CuRuLa$_2$C in P4/mmm, no. 123 was studied in vdW-DF, where its D(E) averaged from about 0.2 eV below to about 0.2 eV above E$_F$ equals 0.540 states/eV per atom.

Within GGA-PBEsol, CuPtCo in Imm2, no. 44 is found to have a D(E) averaged from about 0.2 eV below to about 0.2 eV above E$_F$ of 1.028 states/eV per atom, an average electron speed at the Fermi level of 2.917 10⁵ m/s, a spin polarisation near the Fermi level of -68.00 %, a G$_{Hill}$ of 90.65 GPa, a modulus of elasticity (Hill average) of 239.6 GPa and a maximum site-projected spin moment of 1.824 Bohr magnetons.

ReTaS$_2$Se$_2$ in P3m1, no. 156 was studied in r²SCAN+rVV10, where its D(E) averaged from about 0.2 eV below to about 0.2 eV above E$_F$ equals 0.679 states/eV per atom.

Within LDA, Zn$_4$FeMn in P4/mmm, no. 123 (+1.6% uniaxial strain along [100]) is found to have a D(E) averaged from about 0.2 eV below to about 0.2 eV above E$_F$ of 0.571 states/eV per atom, a spin polarisation near the Fermi level of -25.09 % and a maximum site-projected spin moment of 2.778 Bohr magnetons.

Within HSE, Sn$_2$Ag in Pnnm, no. 58 is found to have a D(E) averaged from about 0.2 eV below to about 0.2 eV above E$_F$ of 0.322 states/eV per atom.

Within r²SCAN+D3(BJ)+SOC, InGa3AsSb3 in R3m (-4.5% biaxial strain in the (0001) plane) is found to have a D(E) averaged from about 0.2 eV below to about 0.2 eV above E$_F$ of 0.050 states/eV per atom.

CuMo in P2$_1$/m, no. 11 was studied in SCAN, where its D(E) averaged from about 0.2 eV below to about 0.2 eV above E$_F$ equals 0.500 states/eV per atom and its average electron speed at the Fermi level equals 4.749 10⁵ m/s.

W2TaAl3 in Cmmm was studied in optB88-vdW, where its D(E) averaged from about 0.2 eV below to about 0.2 eV above E$_F$ equals 0.521 states/eV per atom.

SnSeTe in P63mc was studied in rVV10 (remark: doubtful: it relaxed to a cell whose proportions differ from the given one's by over 8%), where its D(E) averaged from about 0.2 eV below to about 0.2 eV above E$_F$ equals 0.483 states/eV per atom.

Al$_2$ZnSc$_3$ in P4/mmm, no. 123 was studied in AM05, where its D(E) averaged from about 0.2 eV below to about 0.2 eV above E$_F$ equals 0.573 states/eV per atom.

Within GGA-PBEsol, L12 Pd$_3$V (+1.6% biaxial strain in the (111) plane) (remark: not the ground state) is found to have a D(E) averaged from about 0.2 eV below to about 0.2 eV above E$_F$ of 1.173 states/eV per atom, an average electron speed at the Fermi level of 2.168 10⁵ m/s, a spin polarisation near the Fermi level of 89.16 %, a maximum site-projected spin moment of 1.348 Bohr magnetons and an average in-plane stress (tensile positive) of 6.107 GPa.

bcc Au was studied in LDA, where its D(E) averaged from about 0.2 eV below to about 0.2 eV above E$_F$ equals 0.288 states/eV per atom and its average electron speed at the Fermi level equals 13.75 10⁵ m/s.

Al$_4$Cu$_2$AgIr in P3m1, no. 156 was studied in r²SCAN+SOC, where its D(E) averaged from about 0.2 eV below to about 0.2 eV above E$_F$ equals 0.221 states/eV per atom.

HgBaAsH in P4/nmm, no. 129 (-1% biaxial strain in the (001) plane) was studied in HSE03, where its D(E) averaged from about 0.2 eV below to about 0.2 eV above E$_F$ equals 0.066 states/eV per atom, its strain energy equals 1.012 meV/atom and its average in-plane stress (tensile positive) equals -0.719 GPa.

Ir$_2$TaTi$_5$ in P$\bar{4}$m2, no. 115 was studied in TM, where its D(E) averaged from about 0.2 eV below to about 0.2 eV above E$_F$ equals 1.184 states/eV per atom.

Within r²SCAN+SOC, InTi$_2$ in Cmcm, no. 63 (-0.75% biaxial strain in the (001) plane) is found to have a D(E) averaged from about 0.2 eV below to about 0.2 eV above E$_F$ of 0.834 states/eV per atom, a strain energy of 1.590 meV/atom and an average in-plane stress (tensile positive) of -1.984 GPa.